DFT results

When CsMgBi (P4/nmm) is calculated with r2SCAN meta-GGA, the formation energy is -0.6 eV/atom.